{"formula": "La2AgGa10", "sg": "I4/mmm, no. 139", "xc": "r2SCAN meta-GGA", "width of hyperbolic range [eV]": 0.00, "mean interband ε2 from 800 to 2500 nm": 44}
{"formula": "PdIn2", "sg": "I4/mcm, no. 140", "xc": "r2SCAN meta-GGA", "width of hyperbolic range [eV]": 0.00, "mean interband ε2 from 800 to 2500 nm": 44}
{"formula": "Ni5Zn2Sn", "sg": "I4/mmm", "xc": "r2SCAN meta-GGA", "width of hyperbolic range [eV]": 0.00, "mean interband ε2 from 800 to 2500 nm": 37}
{"formula": "FeCo3", "sg": "I4/mmm, no. 139", "xc": "r2SCAN meta-GGA", "width of hyperbolic range [eV]": 0.00, "mean interband ε2 from 800 to 2500 nm": 28}
{"formula": "Ca3Cd2Tl", "sg": "Cmmm, no. 65", "xc": "r2SCAN meta-GGA", "width of hyperbolic range [eV]": 0.00, "mean interband ε2 from 800 to 2500 nm": 13}
{"formula": "CaMg14Zr", "sg": "P-6m2, no. 187", "xc": "r2SCAN meta-GGA", "width of hyperbolic range [eV]": 0.00, "mean interband ε2 from 800 to 2500 nm": 62}
{"formula": "ScHfAl", "sg": "I4mm, no. 107", "xc": "r2SCAN meta-GGA", "width of hyperbolic range [eV]": 0.00, "mean interband ε2 from 800 to 2500 nm": 35}
{"formula": "Mg4Au2Ga3", "sg": "P-1", "xc": "r2SCAN meta-GGA", "width of hyperbolic range [eV]": 0.00, "mean interband ε2 from 800 to 2500 nm": 59}
{"formula": "Ca4PtAu", "sg": "P4/mmm", "xc": "r2SCAN meta-GGA", "width of hyperbolic range [eV]": 0.00, "mean interband ε2 from 800 to 2500 nm": 25}
{"formula": "Mg2PtAl6", "sg": "P-3m1, no. 164", "xc": "r2SCAN meta-GGA", "width of hyperbolic range [eV]": 0.00, "mean interband ε2 from 800 to 2500 nm": 52}
{"formula": "CaZrIr2", "sg": "P4/mmm, no. 123", "xc": "r2SCAN meta-GGA", "width of hyperbolic range [eV]": 0.00, "mean interband ε2 from 800 to 2500 nm": 39}
{"formula": "Ti3Zn2", "sg": "I4/mmm, no. 139", "xc": "r2SCAN meta-GGA", "width of hyperbolic range [eV]": 0.00, "mean interband ε2 from 800 to 2500 nm": 35}
{"formula": "In8As", "sg": "I4/mmm", "xc": "r2SCAN meta-GGA", "width of hyperbolic range [eV]": 0.00, "mean interband ε2 from 800 to 2500 nm": 93}
{"formula": "Ba3AlSn2O9", "sg": "P-3m1, no. 164", "xc": "r2SCAN meta-GGA", "width of hyperbolic range [eV]": 0.00, "mean interband ε2 from 800 to 2500 nm": 1.6}
{"formula": "Sr6Mg5In", "sg": "Cmmm, no. 65", "xc": "r2SCAN meta-GGA", "width of hyperbolic range [eV]": 0.00, "mean interband ε2 from 800 to 2500 nm": 21}
{"formula": "Ca4Ga2Sn5", "sg": "P2/m, no. 10", "xc": "r2SCAN meta-GGA", "width of hyperbolic range [eV]": 0.00, "mean interband ε2 from 800 to 2500 nm": 29}